First-principles data

## trigonal Sb<sub>2</sub>S [P-3m1, trigonal]
G0W0@HSE06 with spin-orbit coupling results
E<sub>inv</sub> (G0W0, negative for inverted bands): -1.36 eV
G₀W₀ margin of the topological class: 0.74 eV

## tetragonal Hg<sub>3</sub>BeSe<sub>4</sub> [I-42m, tetragonal]
G0W0@HSE06 with spin-orbit coupling results
E<sub>inv</sub> (G0W0, negative for inverted bands): 1.01 eV
G₀W₀ margin of the topological class: 1.01 eV

## trigonal GaGe<sub>2</sub>Te [P-3m1, trigonal]
G0W0@HSE06 with spin-orbit coupling results
E<sub>inv</sub> (G0W0, negative for inverted bands): 1.28 eV
G₀W₀ margin of the topological class: 1.28 eV

## trigonal NaSr<sub>2</sub>CdSnBi [P3m1, trigonal]
G0W0@HSE06 with spin-orbit coupling results
E<sub>inv</sub> (G0W0, negative for inverted bands): 0.41 eV
lasting inversion energy E<sub>inv</sub> at the G_0W_0 level: 0.41 eV

## orthorhombic NaHgAs [Cmcm, orthorhombic]
G0W0@HSE06 with spin-orbit coupling results
E<sub>inv</sub> (G0W0, negative for inverted bands): 2.02 eV
G₀W₀ margin of the topological class: 2.02 eV
lasting inversion energy E<sub>inv</sub> at the G_0W_0 level: 2.02 eV

## monoclinic HgGeSe [P2<sub>1</sub>/m, monoclinic]
G0W0@HSE06 with spin-orbit coupling results
E<sub>inv</sub> (G0W0, negative for inverted bands): 0.25 eV
G₀W₀ margin of the topological class: 0.25 eV
lasting inversion energy E<sub>inv</sub> at the G_0W_0 level: 0.25 eV

## antiperovskite Ca<sub>3</sub>SnO [Pm-3m, cubic]
G0W0@HSE06 with spin-orbit coupling results
E<sub>inv</sub> (G0W0, negative for inverted bands): 0.57 eV
G₀W₀ margin of the topological class: 0.57 eV

## SiAs2Te4 [R-3m]
G0W0@HSE06 with spin-orbit coupling results
E<sub>inv</sub> (G0W0, negative for inverted bands): 0.00 eV
G₀W₀ margin of the topological class: 0.00 eV
lasting inversion energy E<sub>inv</sub> at the G_0W_0 level: 0.00 eV

## rhombohedral Bi<sub>2</sub>PoTe<sub>2</sub> [R-3m, rhombohedral]
G0W0@HSE06 with spin-orbit coupling results
E<sub>inv</sub> (G0W0, negative for inverted bands): -0.40 eV
G₀W₀ margin of the topological class: 0.05 eV
lasting inversion energy E<sub>inv</sub> at the G_0W_0 level: -0.05 eV

## monoclinic Sb<sub>2</sub>Po<sub>2</sub>Te [C2/m, monoclinic]
G0W0@HSE06 with spin-orbit coupling results
E<sub>inv</sub> (G0W0, negative for inverted bands): 0.37 eV
G₀W₀ margin of the topological class: 0.37 eV
lasting inversion energy E<sub>inv</sub> at the G_0W_0 level: 0.37 eV

## beta-HgS [F-43m]
G0W0@HSE06 with spin-orbit coupling results
E<sub>inv</sub> (G0W0, negative for inverted bands): 0.43 eV
G₀W₀ margin of the topological class: 0.43 eV
lasting inversion energy E<sub>inv</sub> at the G_0W_0 level: 0.43 eV

## tetragonal MgHg<sub>4</sub>Se<sub>5</sub> [I-4m2, tetragonal]
G0W0@HSE06 with spin-orbit coupling results
E<sub>inv</sub> (G0W0, negative for inverted bands): 0.52 eV
G₀W₀ margin of the topological class: 0.52 eV
lasting inversion energy E<sub>inv</sub> at the G_0W_0 level: 0.52 eV